Computed values

| Crystal | Space group | Case | Functional | Remark | Substitution energy [eV] |
|---|---|---|---|---|---|
| HfSiC₂ | No. 160 | Y substituting for Hf, 1 in every 7, with +2.25% equibiaxial strain parallel to (0001) in the ordered crystal's frame | LDA | doubtful: it includes the strain energy of another functional's geometry | 1.79 |
| TaW7N8 | Pm | Bi substituting for W (site 1 of 7), 1 in 14 | PET-OMAD-S (machine-learned potential) | - | 0.98 |
| ZB indium(III) arsenide | - | P substituting for As, 1 out of 16 | rSCAN | doubtful: it includes the strain energy of another functional's geometry | 0.08 |
| rock-salt tantalum monocarbide | No. 225 | N substituting for C, 1 out of 16 | PET-OMat-S (machine-learned potential) | - | -0.81 |
| Y₂Ge₂Te₅ | No. 164 | Al substituting for Ge, 1 out of 8 | r2SCAN | doubtful: it includes the strain energy of another functional's geometry | -0.16 |
| Ag2CdTiO4 | P-3m1 | Ga substituting for Ti, 1 in 4 | PBE | doubtful: it includes the strain energy of another functional's geometry | 2.85 |
| Rb₃Cl₂Br | No. 187 | Se substituting for Br, 1 out of 4 | LDA | doubtful: it includes the strain energy of another functional's geometry | 3.62 |
| rhombohedral BiFeO3 | R3c | Mn substituting for Fe, 1 in 6 | PBEsol | - | -0.89 |
| ordered SnZr₀.₅Ti₀.₅O₃ | No. 160 | Hf substituting for Zr, 1 out of 4 | PET-OMat-S+D3(BJ) (machine-learned potential) | - | -0.38 |
| TlInP₂S₇ | No. 5 | As substituting for P, 1 out of 6 | PET-OMat-S (machine-learned potential) | - | 1.10 |
| cubic perovskite BZO | - | Sr substituting for Ba, 1 out of 8 | PET-OMat-S (machine-learned potential) | - | 0.13 |
| ordered Sn₁.₅Ge₁.₅N₄ | No. 6 | In substituting for Sn (site 2 of 3), 1 out of 6 | r2SCAN | doubtful: it includes the strain energy of another functional's geometry | 1.58 |